Computed values

When ZrTaW₄N₆ (space group P3m1) (+0.5% equibiaxial strain in (0001)) is calculated with PBEsol, the strain normal to the (0001) plane is -0.460 %.
We ran r²SCAN on Ga4C (space group R-3m) (+1% biaxial strain in the (0001) plane) and found that its strain normal to the (0001) plane is -0.462 %.
When HfRe₂ (space group P6₃/mmc) (+1.5% equibiaxial strain in (0001)) is calculated with PBEsol, the strain normal to the (0001) plane is -1.421 %.
When CoZn5O6 (space group P3m1) (-1% biaxial strain in the (0001) plane) is calculated with PBEsol, the strain normal to the (0001) plane is 0.997 %.
We ran PBEsol on GdZnTl (space group P6₃/mmc) (+0.8% equibiaxial strain in (0001)) and found that its strain normal to the (0001) plane is -0.815 %.
When Al₄HfZrC₅ (space group R3m) (+0.8% equibiaxial strain in (0001)) is calculated with PBE, the strain normal to the (0001) plane is -0.341 %.
When Li₂TiWF₁₂ (space group R-3m) (-1.5% equibiaxial strain in (0001)) is calculated with PBE+D3(BJ), the strain normal to the (0001) plane is 0.895 %.
We ran PBE on K₂CdSe₂O₆ (space group R-3m) (-0.5% equibiaxial strain in (0001)) and found that its strain normal to the (0001) plane is 0.344 %.
When Ca₃SiGe₅ (space group R3) (-2.4% equibiaxial strain in (0001)) is calculated with PBE, the strain normal to the (0001) plane is 2.069 %.
We ran PBE+D3(BJ) on AlB₅N₆ (space group R32) (+1% equibiaxial strain in (0001)) and found that its strain normal to the (0001) plane is -0.020 %.
We ran rVV10 on hexagonal GST-147 (-1% equibiaxial strain in (0001)) and found that its strain normal to the (0001) plane is 1.087 %.
We ran PBEsol on TiCrN₂ (space group P-3m1) (+0.5% equibiaxial strain in (0001)) and found that its strain normal to the (0001) plane is -0.359 %.